First-principles data

| Formula | System | Method | Remark | Result |
|---|---|---|---|---|
| V_O + 2 H near the a-HfO₂/a-SiO₂ interface | 5.5 Å into the amorphous HfO2 from interface 1 | hybrid DFT (HSE06) | one site in one model; a lower structure may be missing; the passivant doesn't stay bonded at the defect; not checked against measurements | binding energy (positive if bound) relative to 2 free H atoms (Fermi level at the VBM of amorphous HfO2) 11.49 eV; binding energy (positive if bound) relative to 2 free H atoms (Fermi level at mid-gap of amorphous HfO2) 5.94 eV |
| a Si vacancy with added 2 H near the interface of HfO2/SiO2 on Si0.75Ge0.25(001) strained to Si | 3.1 Å into the Si0.75Ge0.25 from interface 1, the upper (001) face of Si0.75Ge0.25 against SiO2 | HISS | one site in one model; a nearby site is lower; a lower state of another sort isn't counted; not checked against measurements | binding energy (positive if bound) relative to 2 free H atoms (charge -1 before and after) 6.35 eV; binding energy (positive if bound) relative to 2 free H atoms (Fermi level at mid-gap of Si0.75Ge0.25) 6.64 eV |
| an O vacancy with added 2 H near the interface of orthorhombic Hf0.5Zr0.5O2(100) on amorphous SiO2 | 0.6 Å into the amorphous SiO2 from interface 1 | HISS | one site in one model; not checked against measurements | binding energy (positive if bound) relative to 2 free H atoms (charge +1 before and after) 5.25 eV; binding energy (positive if bound) relative to 2 free H atoms (charge 0 before and after) 4.94 eV; binding energy (positive if bound) relative to 2 free H atoms (Fermi level at the CBM of orthorhombic Hf0.5Zr0.5O2) 4.94 eV |